First-principles data

Au3 Cs1 Li2 S3 [#51]; r²SCAN+rVV10; ΔHf -0.81 eV/atom